formula; symmetry; case; functional; remark; result
lead interstitial in hydrogenated SiCN glass, 39 at.% hydrogen; -; 0 charge state, average over supercells; r2SCAN meta-GGA; "the glass is a bond-switching model; charge or spin leaves the guest in some cells; an electronic state is unsure"; "Bader charge of lead (Pb) at the saddle point of the diffusion hop 0.76 e; total magnetic moment at the transition state of migration 0 μ_B; distance between Pb and the closest neighboring atom in the activated state of migration 2.13 angstrom; E_strain(TS) of the amorphous host, migration 3.76 eV"
elemental silicon; P63/mmc; substitutional Pb on the Si site at the I3 (T2) (0001) stacking fault, charge state 0; r2SCAN (VASP); -; "QTAIM charge of Pb in the site adjacent to the fault plane -0.2 e; closest lead–silicon contact at the position nearest the plane of the fault 2.569 angstrom; off-center displacement of Pb at the site closest to the fault plane 0.02 angstrom; Q_Bader(Pb), far from the fault -0.2 e; distance from Pb to its nearest Si neighbor in the bulk-like region far from the fault 2.576 angstrom; distance of the Pb atom from its ideal site in the bulk-like region far from the fault 0.02 angstrom"
one Pb atom on suspended single-layer 1H-WS2 with two vertically aligned S vacancies, one per face; -; adsorbed state, relaxed; r2SCAN+rVV10; -; "Bader charge of Pb 0.60 e; local magnetic moment on the Pb atom from Hirshfeld partitioning 0.00 μ_B; total magnetization 0 μ_B; d_min(Pb–W) 3.04 angstrom"
single Pb adatom on a free-standing pristine 1T-HfS2 monolayer; -; adsorbed state, relaxed; r2SCAN+rVV10; -; "Bader charge of Pb 1.08 e; d_min(Pb–S) 2.69 angstrom; d_min(Pb–Hf) 3.49 angstrom"
Pt; Fm-3m; Pb on Pt's site at the intrinsic stacking fault on (111); r2SCAN meta-GGA; -; "QTAIM charge of Pb in the site adjacent to the fault plane 0.94 e; nearest-neighbour distance of Pb at the site closest to the fault plane 2.829 angstrom; Q_Bader(Pb), far from the fault 0.97 e; nearest-neighbor distance of Pb far from the fault 2.819 angstrom; relaxation volume far from the fault 6.8 Å^3"
Pb (single atom) / free-standing pristine 1L InSe; -; adsorbed state, relaxed; r2SCAN+rVV10; -; "Bader charge of Pb 0.88 e; local magnetic moment on the Pb atom from Hirshfeld partitioning 0.00 μ_B; total magnetization 0 μ_B; d_min(Pb–Se) 2.75 angstrom"
lone Pb adatom on a suspended h-BN sheet, one layer thick, with one SW defect; -; adsorbed from above; r2SCAN+rVV10; the atom heals the defect; "Bader charge of Pb 1.14 e; local magnetic moment on the Pb atom from Hirshfeld partitioning 0.00 μ_B; total magnetization 0 μ_B; d_min(Pb–N) 2.16 angstrom"
single lead adatom on suspended monolayer WSe2 (1H polytype) without defects; -; adsorbed state, relaxed; r2SCAN+rVV10; -; "Bader charge of Pb 0.17 e; local magnetic moment on the Pb atom from Hirshfeld partitioning 1.49 μ_B; total magnetization 2 μ_B; d_min(Pb–Se) 2.80 angstrom"